First-principles data

Na$_2$O$_4$Rb$_2$Th (No. 12), Pb$_\text{Na}$, 1/6 substitution
functional: mBEEF
calculated max. energy gap near E$_F$: 1.885 eV
calculated HOMO-LUMO energy gap ΔE$_{HL}$: 0.291 eV

In$_4$IrSc$_5$ (110) surface (No. 123), 4.5-Å-thick slab
functional: MACE-MPA-0 (machine-learned potential)
specific surface energy: 0.96 J/m2

GdPt$_2$Si$_2$ (100) surface (No. 129), 8.3-Å-thick slab
functional: DFT-HSE06
remark: doubtful: it includes the strain energy of another functional's geometry
specific surface energy: 1.40 J/m2

Cs$_4$SSe (No. 166), Te$_\text{S}$, 1/4 substitution
functional: MS-B86bl
remark: doubtful: it includes the strain energy of another functional's geometry
substitution energy E$_{sub}$: -0.11 eV

Ge$_6$Rh$_7$Sc$_4$ (No. 229), Si$_\text{Ge}$, 1/12 substitution
functional: DFT-r2SCAN
average DOS within approximately ±0.4 eV of the Fermi level: 0.408 states/eV per atom

HfSiTi (No. 189)
functional: PET-OMat-S (machine-learned potential)
ΔH$_f$: -0.72 eV per atom

AuMg$_3$Pd$_5$Zn$_3$ (No. 44)
functional: DFT-PBEsol
remark: doubtful: the cell and its end members may not have kept one structure
ΔH$_{mix}$ relative to MgPd$_2$Zn (I4/mmm) and MgAu$_2$Zn (I4/mmm): 1.765 meV atom⁻¹

AuInMg$_2$ (No. 123), Ge$_\text{In}$, 1/8 substitution
functional: DFT (LDA)
average DOS within approximately ±0.4 eV of the Fermi level: 0.323 states/eV per atom